According to GGA-PBE, a neutral nitrogen-site vacancy (V_N) (next to 1 Al and 5 Sc) in monoclinic AlSc3N4 (C2/m) (32-atom supercell, referenced to the pure elements) (remark: doubtful: it includes the strain energy of another functional's geometry) has a formation energy of 3.8 eV.

At the GGA-PBEsol level, monoclinic GaIn2Sc3N6 (C2/m) shows a static dielectric constant of 57.